Calculations on rhombohedral Ag2Zn3Al3 (R32) with HSE06 yield a calculated band gap E_g of 0.00 eV.